With HSE06 on r²SCAN+rVV10 geometries, we obtain for Sn-doped rutile TiO2 (3 Sn replacing Ti in 8 formula units) (one quasi-random cell, stress-free) (remark: not checked against measurements) an excess energy over the rutile end members, 0.625 TiO2 + 0.375 SnO2 of 80.6 meV per formula unit.